DFT results

SevenNet-l3i5 (machine-learned potential) run on Hf2NbVN4 (Cm) finished: lowest optical phonon at the zone centre (negative if imaginary) = 103.5 cm⁻¹